Calculations on a neutral Si vacancy (site 3 of 6) in SnGeSi6 [Pmm2] (32-atom cell, from the pure elements) with optB86b-vdW (remark: doubtful: it includes the strain energy of another functional's geometry) yield a defect formation energy of 1.47 eV.
With r²SCAN+D3(BJ), we obtain for the V_Ga (q = 0) defect (site 1 of 5) in Ga₅AlAs₂Sb₄ [Pm, monoclinic] (relative to the pure elements, supercell of 24 atoms) (remark: doubtful) a defect formation energy of 2.38 eV.
With optB88-vdW, we obtain for the V_Ti (q = 0) defect in TiNb₂As [P1, triclinic] (relative to the pure elements, supercell of 32 atoms) (remark: doubtful: it includes the strain energy of another functional's geometry) a defect formation energy of 2.35 eV.
With rMS-RPBEl, we obtain for the V_Si (q = 0) defect in Fe₅Al₄Si [P4/mmm, tetragonal] (relative to the pure elements, supercell of 40 atoms) (remark: doubtful: it includes the strain energy of another functional's geometry) a defect formation energy of 3.52 eV.
With DFT-LDA, we obtain for the V_Sn (q = 0) defect (site 1 of 6) in ordered Sn₀.₆Si₀.₄ [Cm, monoclinic] (30-atom cell, Si-rich growth conditions) a defect formation energy of 1.61 eV.
Calculations on the Tl_Te (q = 0) defect (site 2 of 4) in Tl₂SnTe₅ [Fmmm, orthorhombic] (relative to the pure elements, supercell of 32 atoms) with DFT-LDA (remark: doubtful: it includes the strain energy of another functional's geometry) yield a defect formation energy of 0.01 eV.
With OFR2, we obtain for the V_Sc (q = 0) defect (site 1 of 2) in MgSc₂HfO₆ [R3, rhombohedral] (relative to the pure elements, supercell of 40 atoms) (remark: doubtful: it includes the strain energy of another functional's geometry) a defect formation energy of 12.72 eV.
Calculations on a neutral O interstitial in Ca4MgAg3 [P4/mmm] (32-atom cell, from the pure elements) with GGA-PBEsol yield a defect formation energy of -4.78 eV.
Calculations on a neutral O vacancy (site 1 of 3) in MgO [Ibam] (48-atom cell, Mg-rich) with LAK (remark: doubtful: it includes the strain energy of another functional's geometry) yield a defect formation energy of 1.13 eV.
With PET-OMat-S (machine-learned potential), we obtain for a neutral Ca-on-Al antisite (site 2 of 4) in BaCa3Al8 [P3m1] (36-atom cell, from the pure elements) a defect formation energy of 0.97 eV.
Calculations on the V_P (q = 0) defect (site 2 of 2) in ordered Sr₄As₀.₅P₂.₅ [I-4, tetragonal] (relative to the pure elements, supercell of 28 atoms) with r2SCAN meta-GGA yield a defect formation energy of 0.14 eV.
Calculations on the V_Y (q = 0) defect (site 2 of 3) in Y₂Se₃ [C2/m, monoclinic] (30-atom cell, Se-rich growth conditions) with GGA-PBEsol yield a defect formation energy of 3.19 eV.
Calculations on the V_La (q = 0) defect (next to 4 Ag, 8 La and 1 Sr) in SrLa₂Ag [P4mm, tetragonal] (relative to the pure elements, supercell of 32 atoms) with r2SCAN meta-GGA yield a defect formation energy of 1.29 eV.
With r²SCAN+SOC, we obtain for the Ir_Ag (q = 0) defect in Ru₆IrAg [P4/mmm, tetragonal] (relative to the pure elements, supercell of 32 atoms) (remark: doubtful: it includes the strain energy of another functional's geometry) a defect formation energy of -2.39 eV.
Calculations on the Th_Mg (q = 0) defect in cubic Laves phase Mg₂Th (24-atom cell, Mg-rich growth conditions) with MS-PBEl (remark: doubtful: it includes the strain energy of another functional's geometry) yield a defect formation energy of 0.34 eV.
Calculations on a neutral Se vacancy (site 1 of 2) in In2Ga2S3Se3 [C2] (30-atom cell, from the pure elements) with HSE06 hybrid DFT (remark: doubtful: it includes the strain energy of another functional's geometry) yield a defect formation energy of 2.58 eV.
Calculations on the V_In (q = 0) defect in InAl₅PAs₅ [P3m1, trigonal] (relative to the pure elements, supercell of 48 atoms) with GGA-PBEsol (remark: doubtful) yield a defect formation energy of 2.57 eV.
With PET-OMat-S (machine-learned potential), we obtain for the Sn_Au (q = 0) defect in CuAuSn [F-43m, cubic] (relative to the pure elements, supercell of 24 atoms) a defect formation energy of 0.09 eV.
Calculations on the Zn_Te (q = 0) defect (site 5 of 5) in Zn₆SeTe₅ [Pm, monoclinic] (relative to the pure elements, supercell of 24 atoms) with HSE06 hybrid DFT (remark: doubtful: it includes the strain energy of another functional's geometry) yield a defect formation energy of 3.88 eV.
With GGA-PBEsol, we obtain for the Ca_Al (q = 0) defect in Ca₂RhAl₃ [R-3m, rhombohedral] (relative to the pure elements, supercell of 24 atoms) a defect formation energy of 1.91 eV.
With r²SCAN+rVV10, we obtain for the Hᵢ (q = 0) defect in Fe₄Pt₃Pd [P4/mmm, tetragonal] (relative to the pure elements, supercell of 32 atoms) (remark: doubtful: it includes the strain energy of another functional's geometry) a defect formation energy of 0.21 eV.
With SCAN+rVV10, we obtain for the Y_In (q = 0) defect (site 3 of 3) in ordered YSc₁.₅In₁.₅N₄ [P-4m2, tetragonal] (relative to the pure elements, supercell of 32 atoms) (remark: doubtful: it includes the strain energy of another functional's geometry) a defect formation energy of -4.32 eV.
Calculations on a neutral Ti vacancy in Ti2MoAu [Fm-3m] (32-atom cell, from the pure elements) with r²SCAN+SOC (remark: doubtful: it includes the strain energy of another functional's geometry) yield a defect formation energy of 2.69 eV.
With DFT-LDA, we obtain for the V_Hf (q = 0) defect in HfPt₆Ag [P4/mmm, tetragonal] (relative to the pure elements, supercell of 32 atoms) (remark: doubtful: it includes the strain energy of another functional's geometry) a defect formation energy of 7.10 eV.
Calculations on the V_Nb (q = 0) defect in Nb₂In [I4/mmm, tetragonal] (27-atom cell, Nb-rich growth conditions) with HSE06 hybrid DFT (remark: doubtful: it includes the strain energy of another functional's geometry) yield a defect formation energy of 2.39 eV.
Calculations on the Snᵢ (q = 0) defect in ordered Sn₀.₂₅Ge₀.₇₅ [R3m, rhombohedral] (32-atom cell, Ge-rich growth conditions) with r2SCAN meta-GGA yield a defect formation energy of 2.96 eV.
With r2SCAN meta-GGA, we obtain for the Ge_Sn (q = 0) defect (site 1 of 2) in Sn₂Si₆C₇Ge [Cm, monoclinic] (relative to the pure elements, supercell of 32 atoms) a defect formation energy of -1.06 eV.
Calculations on a neutral Cs vacancy in Cs2KRhF6 [Fm-3m] (40-atom cell, from the pure elements) with MACE-MPA-0 (machine-learned potential) yield a defect formation energy of 3.47 eV.
Calculations on the V_Sc (q = 0) defect (next to 12 Al, 1 Hf and 3 Sc) in Sc₃HfAl₈ [P3m1, trigonal] (relative to the pure elements, supercell of 36 atoms) with r2SCAN meta-GGA yield a defect formation energy of 2.86 eV.
Calculations on the Sn_Ta (q = 0) defect (site 2 of 2) in Ta₃Sn [P4/mmm, tetragonal] (32-atom cell, Ta-rich growth conditions) with r²SCAN+SOC yield a defect formation energy of 1.05 eV.
With r²SCAN+D3(BJ)-ATM, we obtain for the V_Sc (q = 0) defect (site 1 of 2) in Sc₂GaAl₃N₆ [P3m1, trigonal] (relative to the pure elements, supercell of 48 atoms) a defect formation energy of 9.49 eV.
Calculations on the V_Ca (q = 0) defect in Ca₃Mg₂Au₃ [P-31m, trigonal] (relative to the pure elements, supercell of 48 atoms) with OFR2 (remark: doubtful: it includes the strain energy of another functional's geometry) yield a defect formation energy of 2.11 eV.